| compound | symmetry | case | theory | remark | result |
|---|---|---|---|---|---|
| theta-alumina | - | Hf_Al-Mg_Al, lowest-energy structure taken separately for each charge | HSE06 | the supercell may bias an open shell's anisotropy; not checked against measurements | slope of the formation energy with tensile biaxial strain in the (001) plane (charge -1, Fermi level at the valence band top) -403 meV/%; slope of the formation energy with tensile strain under uniaxial stress along [100] (charge -1, Fermi level at the valence band top) -97 meV/% |
| monoclinic HfO2 | P21/c | Sc on Hf's site next to interstitial H, in its lowest form at each charge | HSE06 | the supercell may bias an open shell's anisotropy; not checked against measurements | slope of the formation energy with tensile biaxial strain in the (001) plane (charge +1, Fermi level at the valence band top) -61 meV/%; slope of the formation energy with tensile strain under uniaxial stress along [100] (charge +1, Fermi level at the valence band top) -17 meV/% |
| rutile tin dioxide | - | Tc_Sn, lowest-energy structure taken separately for each charge | r2SCAN | the supercell may bias an open shell's anisotropy; not checked against measurements | slope of the formation energy with tensile biaxial strain in the (001) plane (charge +1, Fermi level at the valence band top) 83 meV/%; slope of the formation energy with tensile strain under uniaxial stress along [100] (charge +1, Fermi level at the valence band top) 17 meV/% |
| beta-gallium oxide | - | Li_Ga-Sn_Ga, lowest-energy structure taken separately for each charge | HSEsol | the supercell may bias an open shell's anisotropy; not checked against measurements | slope of the formation energy with tensile biaxial strain in the (001) plane (charge +1, Fermi level at the valence band top) -199 meV/%; slope of the formation energy with tensile strain under uniaxial stress along [100] (charge +1, Fermi level at the valence band top) -93 meV/% |
| beta-Si3N4 | P63/m | Al on Si's site next to C on Si's site, in its lowest form at each charge | r2SCAN | the supercell may bias an open shell's anisotropy; not checked against measurements | slope of the formation energy with tensile biaxial strain in the (001) plane (charge 0) -146 meV/%; slope of the formation energy with tensile strain under uniaxial stress along [100] (charge 0, minimum over orientations) -116 meV/%; slope of the formation energy with tensile strain under uniaxial stress along [100] (charge 0, maximum over orientations) 62 meV/% |
| zircon (ZrSiO4) | - | Al_Si-V_O, lowest-energy structure taken separately for each charge | HSE06 | the supercell may bias an open shell's anisotropy; not checked against measurements | slope of the formation energy with tensile biaxial strain in the (001) plane (charge 0) 5 meV/%; slope of the formation energy with tensile strain under uniaxial stress along [100] (charge 0, minimum over orientations) -5 meV/%; slope of the formation energy with tensile strain under uniaxial stress along [100] (charge 0, maximum over orientations) 10 meV/% |
| magnesium oxide | - | Ga_Mg-N_O, lowest-energy structure taken separately for each charge | r2SCAN | the pair may not be bound; the supercell may bias an open shell's anisotropy; not checked against measurements | slope of the formation energy with tensile biaxial strain in the (001) plane (charge +2, Fermi level at the valence band top, minimum over orientations) -95 meV/%; slope of the formation energy with tensile biaxial strain in the (001) plane (charge +2, Fermi level at the valence band top, maximum over orientations) -66 meV/%; slope of the formation energy with tensile strain under uniaxial stress along [110] (charge +2, Fermi level at the valence band top, minimum over orientations) -45 meV/%; slope of the formation energy with tensile strain under uniaxial stress along [110] (charge +2, Fermi level at the valence band top, maximum over orientations) -31 meV/% |
| HZO | Pc | C_O-Mg_Hf, ordered alloy, ground-state structure in each charge state | DD-r2SCAN | the supercell may bias an open shell's anisotropy; not checked against measurements | slope of the formation energy with tensile biaxial strain in the (001) plane (charge -1, Fermi level at the valence band top) -1 meV/%; slope of the formation energy with tensile strain under uniaxial stress along [100] (charge -1, Fermi level at the valence band top) 71 meV/% |
| bixbyite indium oxide | - | Zr_In-O_i, lowest-energy structure taken separately for each charge | r2SCAN | the pair may not be bound; the supercell may bias an open shell's anisotropy; not checked against measurements | slope of the formation energy with tensile biaxial strain in the (001) plane (charge +2, Fermi level at the valence band top, minimum over orientations) -132 meV/%; slope of the formation energy with tensile biaxial strain in the (001) plane (charge +2, Fermi level at the valence band top, maximum over orientations) -66 meV/%; slope of the formation energy with tensile strain under uniaxial stress along [110] (charge +2, Fermi level at the valence band top, minimum over orientations) -68 meV/%; slope of the formation energy with tensile strain under uniaxial stress along [110] (charge +2, Fermi level at the valence band top, maximum over orientations) -12 meV/% |
| alpha-quartz SiO2 | P3221 | Ga on Si's site next to N on O's site, in its lowest form at each charge | DD-r2SCAN | the supercell may bias an open shell's anisotropy; depends on the cell's size; not checked against measurements | slope of the formation energy with tensile biaxial strain in the (001) plane (charge +1, Fermi level at the valence band top) -53 meV/%; slope of the formation energy with tensile strain under uniaxial stress along [100] (charge +1, Fermi level at the valence band top, minimum over orientations) -104 meV/%; slope of the formation energy with tensile strain under uniaxial stress along [100] (charge +1, Fermi level at the valence band top, maximum over orientations) 75 meV/% |
| rutile germanium dioxide | P42/mnm | Al_Ge-Al_Ge, lowest-energy structure taken separately for each charge | HSEsol | the supercell may bias an open shell's anisotropy; not checked against measurements | slope of the formation energy with tensile biaxial strain in the (001) plane (charge -1, Fermi level at the valence band top) -7 meV/%; slope of the formation energy with tensile strain under uniaxial stress along [100] (charge -1, Fermi level at the valence band top) -2 meV/% |
| monoclinic zirconia | P21/c | Nb_Zr-Y_Zr, lowest-energy structure taken separately for each charge | HSE06 | the supercell may bias an open shell's anisotropy; not checked against measurements | slope of the formation energy with tensile biaxial strain in the (001) plane (charge -1, Fermi level at the valence band top) -112 meV/%; slope of the formation energy with tensile strain under uniaxial stress along [100] (charge -1, Fermi level at the valence band top) -61 meV/% |